[HISS] interstitial H near the interface of pseudomorphic In0.5Ga0.5P on GaAs(001), 7.1 Å into the GaAs from interface 1, bonded to 1 As + 1 Ga at charge +1, bonded to 1 Ga at charge -1, Fermi level at the VBM of GaAs, against H2 molecules (remark: one site in one model; not checked against measurements): defect formation energy E_f for q = +1 = 0.65 eV, defect formation energy E_f for q = 0 = 2.07 eV, defect formation energy E_f for q = -1 = 2.70 eV
[r2SCAN meta-GGA] indium interstitial near the heterointerface of an amorphous Al2O3 film on amorphous InGaZn4O7, 4.5 Å into the amorphous Al2O3 from interface 2, bonded to 6 O at charge +3, bonded to 1 Al + 1 O at charge +1, Fermi level at the VBM of amorphous InGaZn4O7, against tetragonal In (remark: one site in one model; not checked against measurements): defect formation energy E_f for q = +3 = -4.20 eV, defect formation energy E_f for q = +2 = -1.45 eV, defect formation energy E_f for q = +1 = 0.29 eV
[r2SCAN meta-GGA] As vacancy in the interfacial region of pseudomorphic Al0.25Ga0.75As on GaAs(001), 3.5 Å into the GaAs from interface 1, at a site bonded to 4 Ga, Fermi level at the VBM of GaAs, against grey As (remark: one site in one model; not checked against measurements): defect formation energy E_f for q = +3 = 3.82 eV, defect formation energy E_f for q = +2 = 3.65 eV, defect formation energy E_f for q = +1 = 3.25 eV, defect formation energy E_f for q = 0 = 3.74 eV, defect formation energy E_f for q = -1 = 4.16 eV
[r2SCAN+rVV10//rev-vdW-DF2] Al(iPr-amd)I adsorbed on Al-terminated NiAl(100), iPr-amd: N,N'-diisopropylacetamidinate (remark: the same calculation in rev-vdW-DF2 missed its lab check; some starts fell apart, so it may be short-lived): energy of formation from Al(s), CH4(g), NH3(g), HI(g) and H2(g) = 2.75 eV
[optB88-vdW//rev-vdW-DF2] CH2CHCHCH adsorbed on Al-terminated Ni2Al3(10-11) (remark: the same calculation in rev-vdW-DF2 missed its lab check): E_f (vs. CH4(g), H2(g)) = 2.96 eV
[HISS] a C vacancy near the interface of SiO2 on the polar faces of 4H-SiC (model 3), 0.7 Å into the 4H-SiC from interface 2, the C face, (000-1), of 4H-SiC against SiO2, at a site bonded to 4 Si, Fermi level at the VBM of 4H-SiC, against graphite (remark: one site in one model; the defect moves or rebonds away from this site; includes a wider rearrangement of the stack; not checked against measurements): defect formation energy E_f for q = 0 = 2.35 eV
[RPBE//rev-vdW-DF2] HCOO* on Rh(211) with C5H5 preadsorbed at 1.7 nm⁻², 1.78 nm² cell (remark: the same calculation in rev-vdW-DF2 missed its lab check on clean surfaces; the search may have missed a lower arrangement of the layer): formation energy referenced to gas-phase H2O, CH4 and H2 = 1.42 eV
[optB88-vdW//rev-vdW-DF2] CCHCHCHCHC on Ir(111) with 3.9 preadsorbed N atoms per nm², 1.03 nm² cell (remark: the same calculation in rev-vdW-DF2 missed its lab check on clean surfaces; the layer rearranges into a higher form than its reference, and a lower one may exist): E_f (vs. CH4(g), H2(g)) = 6.51 eV, adsorption energy penalty vs. the clean surface (positive = weaker binding) = 0.98 eV
[HISS] N on Si's site near the interface of SiO2 on Si(001), 8.9 Å into the Si from interface 1, at a site bonded to 4 Si, Fermi level at the VBM of Si, against N2 molecules and Si (remark: one site in one model; not checked against measurements): defect formation energy E_f for q = +1 = 1.16 eV, defect formation energy E_f for q = 0 = 1.67 eV, defect formation energy E_f for q = -1 = 2.91 eV
[DD-PBE0] F dopant at the O site of amorphous In-Ga-O with cation ratio In:Ga = 1:5, at an O site originally bonded to Ga at 1.85 Å, Ga at 1.85 Å, Ga at 1.89 Å, Fermi level at the conduction band minimum, against ½F2 and ½O2 (remark: a learned potential made the glass; not checked against measurements; one site in one model; includes a lasting rearrangement of the glass): E^f (q = +1) = 0.53 eV
[HISS] interstitial H near the amorphous Al2O3/β-Ga2O3(-201) interface, 4.7 Å into the amorphous Al2O3 from interface 1, bonded to 1 O at charge +1, bonded to 2 Al at charge -1, Fermi level at the VBM of β-Ga2O3, against H2 molecules (remark: one site in one model; its depth differs with its charge; not checked against measurements): defect formation energy E_f for q = +1 = -4.71 eV
[HSE06 (relaxed in HSE06)] interstitial H in amorphous Sn-Zn oxide (Sn:Zn = 1:2), mean over sites, Fermi level at the conduction band minimum, against ½H2 (remark: a learned potential made the glass; not checked against measurements; some of its traps are shallow in r2SCAN, and may ionise in a larger cell): E^f (q = -1) = 0.28 eV, DFE in charge state -1 (hydride only in charge state -1) = 0.97 eV
[r2SCAN+rVV10//rev-vdW-DF2] adsorbed cyclic C(CH2CH3)CH2CH2CHCH on the RuAl(110) surface exposing both Al and Ru (remark: the same calculation in rev-vdW-DF2 missed its lab check; the slab's lower magnetic state isn't used): E_f (vs. CH4(g), H2(g)) = 5.29 eV
[optB88-vdW//rev-vdW-DF2] SiH2Cl on the Si-terminated RhSi(011) surface (MnP type, axes b < a < c) with a precoverage of 8.8 Cl per nm², 1.58 nm² cell (remark: the same calculation in rev-vdW-DF2 missed its lab check on clean surfaces; the layer rearranges into a higher form than its reference, and a lower one may exist; an adsorbed state may be short-lived): formation energy referenced to gas-phase SiH4, HCl and H2 = -1.37 eV, adsorption energy penalty vs. the clean surface (positive = weaker binding) = 0.72 eV
[HSE06 (relaxed in HSE06)] N dopant at the O site of amorphous Ga-Zn-O with cation ratio Ga:Zn = 1:2, at an O site originally bonded to Ga at 1.86 Å, Ga at 1.88 Å, Zn at 1.96 Å, Fermi level at the conduction band minimum, against ½N2 and ½O2 (remark: a learned potential made the glass; not checked against measurements, and a related check on crystals missed; one site in one model): E^f (q = +1) = 6.04 eV, E^f (q = 0) = 4.45 eV, E^f (q = -1) = 3.22 eV
[optB88-vdW//rev-vdW-DF2] Ni(CH2CHCH2)Cp adsorbed on Si-terminated NiSi2(111) precovered with 5.2 H per nm², 1.15 nm² cell (remark: the same calculation in rev-vdW-DF2 missed its lab check on clean surfaces): formation energy referenced to the Ni(allyl)Cp molecule in the gas phase = -1.67 eV, adsorption energy penalty vs. the clean surface (positive = weaker binding) = 0.17 eV
[rev-vdW-DF2] atomic C adsorbed on Ni-terminated δ-Ni2Si(100) (axes b < a < c) precovered with 5.7 CO per nm², 1.05 nm² cell (remark: this method missed its lab check on clean surfaces): E_f (vs. CH4(g), H2(g)) = 2.95 eV, adsorption energy penalty vs. the clean surface (positive = weaker binding) = 0.46 eV
[RPBE//rev-vdW-DF2] SiHI2 adsorbed on the I-precovered Si-terminated C54-TiSi2(111) surface (5.9 I/nm²), 1.36 nm² cell (remark: the same calculation in rev-vdW-DF2 missed its lab check on clean surfaces; the surface itself rearranges; the layer rearranges into a higher form than its reference, and a lower one may exist; the layer has a lower arrangement that the search missed): formation energy referenced to gas-phase HI, SiH4 and H2 = -0.06 eV, adsorption energy penalty vs. the clean surface (positive = weaker binding) = 1.41 eV
[HISS] oxygen interstitial near the heterointerface of an amorphous HfO2 film on amorphous InGaZn4O7, 0.1 Å into the amorphous InGaZn4O7 from interface 2, bonded to 2 O at charge +2, bonded to 1 Ga + 1 Hf + 1 Zn at charge -2, Fermi level at the VBM of amorphous InGaZn4O7, against O2 molecules (remark: one site in one model; not checked against measurements): defect formation energy E_f for q = +2 = -2.23 eV, defect formation energy E_f for q = +1 = -1.41 eV, defect formation energy E_f for q = 0 = 0.63 eV, defect formation energy E_f for q = -1 = 3.56 eV
[optB88-vdW//rev-vdW-DF2] CH2CH2OH* on Mo(110) at an acac precoverage of 2.3 nm⁻², 1.75 nm² cell, acac: acetylacetonate (remark: the same calculation in rev-vdW-DF2 missed its lab check on clean surfaces; the layer has a lower arrangement that the search missed): formation energy referenced to gas-phase CH4, H2O and H2 = 1.28 eV
[HISS] interstitial Cl in amorphous In-Ga-Zn oxide (In:Ga:Zn = 1:4:1), at a site where it rests at charge -1 as a chloride ion, with Cl bonded to Zn at 2.24 Å, Zn at 2.50 Å, Fermi level at the conduction band minimum, against ½Cl2 (remark: a learned potential made the glass; not checked against measurements; one site in one model): E^f (q = -1) = -2.44 eV
[r2SCAN+rVV10//rev-vdW-DF2] CH2CCHC adsorbed on Al/Cu-terminated θ-CuAl2(101) (remark: the same calculation in rev-vdW-DF2 missed its lab check): E_f (vs. CH4(g), H2(g)) = 6.03 eV
[HSE06 hybrid DFT] interstitial H near the interface of Si3N4 on GaN(1-100), 2.2 Å into the GaN from interface 2, bonded to 1 N at charge +1, bonded to 3 Ga at charge -1, Fermi level at the VBM of GaN, against H2 molecules (remark: one site in one model; not checked against measurements): defect formation energy E_f for q = -1 = 4.75 eV
[r2SCAN+rVV10//rev-vdW-DF2] CO-precovered (3.6 nm⁻²), Si-terminated CoSi2(111) with adsorbed SiH3SiH2SiH2, 1.12 nm² cell (remark: the same calculation in rev-vdW-DF2 missed its lab check on clean surfaces): E_f (vs. SiH4(g), H2(g)) = -0.96 eV
[HSE06 hybrid DFT] near-interfacial H_i defect in a heterostructure of a-Al2O3 on bixbyite In2O3(001), 2.3 Å into the bixbyite In2O3 from interface 1, bonded to 1 O at charge +1, bonded to 2 In at charge -1, Fermi level at the VBM of bixbyite In2O3, against H2 molecules (remark: one site in one model; its depth differs with its charge; not checked against measurements): defect formation energy E_f for q = -1 = 4.20 eV
[optB88-vdW//rev-vdW-DF2] atomic H on H-precovered (6.6 nm⁻²) Al/Co-terminated CoAl(110), 0.91 nm² cell (remark: the same calculation in rev-vdW-DF2 missed its lab check on clean surfaces): formation energy referenced to gas-phase H2 = -0.53 eV, adsorption energy penalty vs. the clean surface (positive = weaker binding) = 0.15 eV
[RPBE//rev-vdW-DF2] cyclo[C(O)CCH2CH2CHCCH2CH2] adsorbed on Pt(111) (remark: the same calculation in rev-vdW-DF2 missed its lab check): formation energy referenced to gas-phase H2O, CH4 and H2 = 11.11 eV
[HISS] oxygen interstitial near the heterointerface of an amorphous Al2O3 film on amorphous SiO2, 2.6 Å into the amorphous Al2O3 from interface 1, bonded to 1 Al + 1 Si at charge +1, bonded to 1 Al + 1 Si at charge -2, Fermi level at the VBM of amorphous Al2O3, against O2 molecules (remark: one site in one model; includes a wider rearrangement of the stack; the defect moves or rebonds away from this site; not converged with the cell's size; an unsure charge correction; its depth differs with its charge; not checked against measurements): defect formation energy E_f for q = -2 = 4.90 eV
[HSE06 (relaxed in HSE06)] F dopant at the O site of amorphous In-Ga-O with cation ratio In:Ga = 1:2, at an O site originally bonded to Ga at 1.87 Å, Ga at 1.88 Å, Ga at 2.04 Å, Fermi level at the conduction band minimum, against ½F2 and ½O2 (remark: a learned potential made the glass; not checked against measurements; one site in one model; includes a lasting rearrangement of the glass): E^f (q = +1) = -0.14 eV
[RPBE//rev-vdW-DF2] C2H5 on C2H5-precovered Ru(0001) (precoverage 4.9 nm⁻²), 1.02 nm² cell (remark: the same calculation in rev-vdW-DF2 missed its lab check on clean surfaces; the layer has a lower arrangement that the search missed): E_f (vs. CH4(g), H2(g)) = 2.37 eV, adsorption energy penalty vs. the clean surface (positive = weaker binding) = 0.73 eV
[HSE06 hybrid DFT] Al at the Ga site near the GaN(0001) interface with Al2O3 on top, 6.1 Å into the GaN from interface 1, the Ga face, (0001), of GaN against Al2O3, at a site bonded to 4 N, Fermi level at the VBM of GaN, against fcc Al and α-Ga (remark: one site in one model; a hybrid's energy for a metal is a doubtful reference; not checked against measurements): defect formation energy E_f for q = 0 = -1.86 eV
[HISS] Al2SiO5/GaN(0001) interface with a nearby oxygen vacancy, 4.8 Å into the amorphous Al2SiO5 from interface 2, the N face, (000-1), of GaN against Al2SiO5, at a site bonded to 3 Al, Fermi level at the VBM of GaN, against O2 molecules (remark: one site in one model; includes a wider rearrangement of the stack; not converged with the cell's size; a lower structure may be missing; not checked against measurements): defect formation energy E_f for q = +2 = -2.22 eV